formula & space group & system & method & magnetic moment [μB per atom] \\
\hline
Fe4Ni3(11-20) & R3m & d_slab = 3.7 Å & r²SCAN & 2.1 \\